{"compound": "ScCrC2", "space_group": "#194", "system": "N at the C position (N(C)), 1 in every 16 substituted", "method": "TPSS", "density of states within about 0.4 eV of the Fermi level [states/eV per atom]": 0.502}
{"compound": "Mo3ReS7Te", "space_group": "#156", "system": "neutral F at an interstitial site (F(i)), 36-atom supercell", "method": "optB88-vdW", "density of states within about 0.4 eV of the Fermi level [states/eV per atom]": 0.136}
{"compound": "HfNbCN", "space_group": "R3m", "system": "neutral N vacancy, 28-atom cell", "method": "r²SCAN", "density of states within about 0.4 eV of the Fermi level [states/eV per atom]": 0.340}
{"compound": "Ag5In3", "space_group": "#164", "system": "Zn at the Ag position (Zn(Ag)) (site 2 of 3), 1 in every 20 substituted", "method": "PBE", "density of states within about 0.4 eV of the Fermi level [states/eV per atom]": 0.339}
{"compound": "TiMoSe2Te2", "space_group": "#156", "system": "neutral Se-on-Te antisite defect (Se(Te)) (next to 3 Mo), 24-atom supercell", "method": "PBE+D3(BJ)", "density of states within about 0.4 eV of the Fermi level [states/eV per atom]": 0.456}
{"compound": "TaW5Mo2", "space_group": "#6", "system": "neutral W vacancy (V(W)) (next to 2 Mo, 2 Ta and 4 W), 32-atom supercell", "method": "PBEsol", "density of states within about 0.4 eV of the Fermi level [states/eV per atom]": 0.542}
{"compound": "beta-brass (CuZn)", "method": "optB86b-vdW", "remark": "doubtful", "density of states within about 0.4 eV of the Fermi level [states/eV per atom]": 0.247}
{"compound": "LaAlRu", "space_group": "#74", "method": "PBE+SOC", "density of states within about 0.4 eV of the Fermi level [states/eV per atom]": 0.737}
{"compound": "RhCuAl4", "space_group": "#97", "system": "Li at the Cu position (Li(Cu)), 1 in every 4 substituted", "method": "PBEsol", "density of states within about 0.4 eV of the Fermi level [states/eV per atom]": 0.409}
{"compound": "ZrTi2N3", "space_group": "#12", "system": "Bi at the Ti position (Bi(Ti)), 1 in every 10 substituted", "method": "PBE", "density of states within about 0.4 eV of the Fermi level [states/eV per atom]": 0.402}
{"compound": "Ti2HfCN2", "space_group": "#139", "system": "neutral H at an interstitial site (H(i)), 30-atom supercell", "method": "SCAN", "density of states within about 0.4 eV of the Fermi level [states/eV per atom]": 0.341}
{"compound": "ordered NbW0.5Mo0.5S4", "space_group": "#25", "method": "rev-vdW-DF2", "density of states within about 0.4 eV of the Fermi level [states/eV per atom]": 0.382}
{"compound": "Hf2ZrSe5Te", "space_group": "#156", "system": "Sb at the Te position (Sb(Te)), 1 in every 4 substituted", "method": "PBE+D3(BJ)", "density of states within about 0.4 eV of the Fermi level [states/eV per atom]": 0.214}
{"compound": "Ru2CoNi3Al6", "space_group": "#65", "system": "neutral C at an interstitial site (C(i)), 36-atom supercell", "method": "r²SCAN", "density of states within about 0.4 eV of the Fermi level [states/eV per atom]": 0.386}
{"compound": "ScRh3B", "space_group": "#221", "system": "Ti at the Sc position (Ti(Sc)), doped with 25% titanium", "method": "PBEsol", "density of states within about 0.4 eV of the Fermi level [states/eV per atom]": 0.456}
{"compound": "Remeika phase La3Co4Sn13", "system": "Zn at the Sn position (Zn(Sn)) (12-fold site), 1 in every 26 substituted", "method": "PBEsol", "density of states within about 0.4 eV of the Fermi level [states/eV per atom]": 0.408}
{"compound": "BaCr2As2", "space_group": "#139", "system": "Cs at the Ba position (Cs(Ba)), 1 in every 5 substituted", "method": "PBE", "density of states within about 0.4 eV of the Fermi level [states/eV per atom]": 0.663, "net spin moment of the cell [μB]": 0.001, "largest spin moment on one atom [μB]": 2.462}
{"compound": "Ti2PdZn", "space_group": "#99", "system": "Cu at the Zn position (Cu(Zn)), 1 in every 8 substituted", "method": "PBE", "density of states within about 0.4 eV of the Fermi level [states/eV per atom]": 0.688}
{"compound": "CSi3", "space_group": "#115", "system": "neutral Si-on-C antisite defect (Si(C)), 32-atom supercell", "method": "vdW-DF", "density of states within about 0.4 eV of the Fermi level [states/eV per atom]": 0.083}
{"compound": "ordered Sn0.875Ge0.125", "space_group": "#215", "system": "P at the Ge position (P(Ge)), 1 in every 4 substituted", "method": "LDA", "density of states within about 0.4 eV of the Fermi level [states/eV per atom]": 0.127}
{"compound": "Ge4Te3SSe4", "system": "sheet", "method": "PBEsol", "density of states within about 0.4 eV of the Fermi level [states/eV per atom]": 0.409}
{"compound": "Sn2Si4C5Ge", "space_group": "Cm", "system": "neutral C interstitial, 36-atom cell", "method": "r²SCAN", "density of states within about 0.4 eV of the Fermi level [states/eV per atom]": 0.101}
{"compound": "CrWCN", "space_group": "#25", "system": "vanadium at the Cr position, doped with 12.5% vanadium", "method": "r2SCAN+rVV10", "density of states within about 0.4 eV of the Fermi level [states/eV per atom]": 0.372}
{"compound": "fcc La", "space_group": "#225", "method": "PBEsol", "density of states within about 0.4 eV of the Fermi level [states/eV per atom]": 1.666}